- Mg2Zr2Ag [I4/mmm]: DFT (r2SCAN) size of the Zr NMR quadrupolar coupling C_Q 2.10 MHz, maximum zirconium nuclear quadrupole resonance (NQR) frequency 0.629 MHz, EFG V_zz (Ag) 2.34 ×10²¹ V/m², η_Q(Ag) 0.00
- La3Ga2CrO9 [P-3m1]: r²SCAN+U size of the Cr NMR quadrupolar coupling C_Q 0.357 MHz, maximum chromium nuclear quadrupole resonance (NQR) frequency 0.180 MHz
- Co2CuGa3 [P4/mmm]: DFT (r2SCAN) size of the Cu NMR quadrupolar coupling C_Q 5.30 MHz, maximum copper nuclear quadrupole resonance (NQR) frequency 2.65 MHz
- CaMg14Hf [P4/mmm]: DFT (r2SCAN) size of the Hf NMR quadrupolar coupling C_Q 281 MHz, maximum hafnium nuclear quadrupole resonance (NQR) frequency 60.2 MHz
- La2Pd2Ga [P4/mbm]: DFT (r2SCAN) size of the Pd NMR quadrupolar coupling C_Q 200 MHz, maximum palladium nuclear quadrupole resonance (NQR) frequency 56.5 MHz, EFG V_zz (Ga) 2.78 ×10²¹ V/m², η_Q(Ga) 0.00, size of the Ga NMR quadrupolar coupling C_Q 11.5 MHz, maximum gallium nuclear quadrupole resonance (NQR) frequency 5.74 MHz
- Li2La2Rh4B [I4/mmm]: DFT (r2SCAN) size of the La NMR quadrupolar coupling C_Q 5.68 MHz, maximum lanthanum nuclear quadrupole resonance (NQR) frequency 1.22 MHz, EFG V_zz (Rh) -9.33 ×10²¹ V/m², η_Q(Rh) 0.86, EFG V_zz (B) 1.84 ×10²¹ V/m², η_Q(B) 0.00
- ordered Rb0.5K0.5HgBr3 [R3]: r²SCAN+rVV10 size of the K NMR quadrupolar coupling C_Q 1.31 MHz, maximum potassium nuclear quadrupole resonance (NQR) frequency 0.654 MHz
- BaTaH7 [P21]: DFT (r2SCAN) size of the Ta NMR quadrupolar coupling C_Q 1585 MHz, maximum tantalum nuclear quadrupole resonance (NQR) frequency 336 MHz
- BaSrPbBr6 [P-31c]: r²SCAN+rVV10 size of the Sr NMR quadrupolar coupling C_Q 5.88 MHz, maximum strontium nuclear quadrupole resonance (NQR) frequency 0.980 MHz, EFG V_zz (Pb) 2.13 ×10²¹ V/m², η_Q(Pb) 0.00, EFG V_zz (Br) -10.0 ×10²¹ V/m², η_Q(Br) 1
- CrAsS [Pca21]: DFT (r2SCAN) size of the As NMR quadrupolar coupling C_Q 277 MHz, maximum arsenic nuclear quadrupole resonance (NQR) frequency 139 MHz, EFG V_zz (S) 10.3 ×10²¹ V/m², η_Q(S) 0.05, size of the S NMR quadrupolar coupling C_Q 17.4 MHz, maximum sulfur nuclear quadrupole resonance (NQR) frequency 8.68 MHz
- A15 Cr3Ge: DFT (r2SCAN) size of the Ge NMR quadrupolar coupling C_Q 5.01 MHz, maximum germanium nuclear quadrupole resonance (NQR) frequency 0.836 MHz
- KBeInI4 [P21/m]: r²SCAN+rVV10 size of the Be NMR quadrupolar coupling C_Q 0.069 MHz, maximum beryllium nuclear quadrupole resonance (NQR) frequency 0.035 MHz, EFG V_zz (In) -1.16 ×10²¹ V/m², η_Q(In) 0.41, size of the In NMR quadrupolar coupling C_Q 21.6 MHz, maximum indium nuclear quadrupole resonance (NQR) frequency 3.55 MHz
- ScZrCu10 [Pmmm]: DFT (r2SCAN) size of the Zr NMR quadrupolar coupling C_Q 27.9 MHz, maximum zirconium nuclear quadrupole resonance (NQR) frequency 8.35 MHz
- MgNiCm2O6 [R-3]: r²SCAN+U size of the Ni NMR quadrupolar coupling C_Q 2.26 MHz, maximum nickel nuclear quadrupole resonance (NQR) frequency 1.13 MHz, EFG V_zz (O) 9.50 ×10²¹ V/m², η_Q(O) 0.21, size of the O NMR quadrupolar coupling C_Q 5.88 MHz, maximum oxygen nuclear quadrupole resonance (NQR) frequency 1.75 MHz
- Ca2LaAg3 [P4/mmm]: DFT (r2SCAN) size of the La NMR quadrupolar coupling C_Q 27.6 MHz, maximum lanthanum nuclear quadrupole resonance (NQR) frequency 5.92 MHz
- MoNiGa [Imma]: DFT (r2SCAN) size of the Ni NMR quadrupolar coupling C_Q 10.1 MHz, maximum nickel nuclear quadrupole resonance (NQR) frequency 5.10 MHz, EFG V_zz (Ga) 3.90 ×10²¹ V/m², η_Q(Ga) 0.68, size of the Ga NMR quadrupolar coupling C_Q 16.1 MHz, maximum gallium nuclear quadrupole resonance (NQR) frequency 8.66 MHz